Computed values

## LiBCl4 in P-42c, tetragonal
r2SCAN+rVV10 results
calculated direct gap E_g^dir: 6.78 eV

## Li14P2O3N6 in P-3, trigonal
hybrid DFT (HSE06) results
calculated direct gap E_g^dir: 5.34 eV

## Cs2Sn2O3 in C2/c
hybrid DFT (HSE06) results
calculated direct gap E_g^dir: 1.70 eV

## PbGeTeO6 in P312, trigonal
hybrid DFT (HSE06) results
calculated direct gap E_g^dir: 4.02 eV
calculated energy gap including spin-orbit interaction: 3.52 eV
theoretical density: 6.76 g/cm3
formation energy ΔE_cp relative to the most competing phases: -61 meV/atom

## Sn2P2S6 in Pc, monoclinic
hybrid DFT (HSE06) results
calculated direct gap E_g^dir: 2.73 eV
calculated energy gap including spin-orbit interaction: 2.54 eV

## α-Zn2V2O7
hybrid DFT (HSE06) results
calculated direct gap E_g^dir: 4.10 eV

## GeTe in Cmc21, orthorhombic
hybrid DFT (HSE06) results
calculated direct gap E_g^dir: 1.30 eV

## LiSrH2I in Cmcm, orthorhombic
DFT (r2SCAN) results
calculated direct gap E_g^dir: 1.99 eV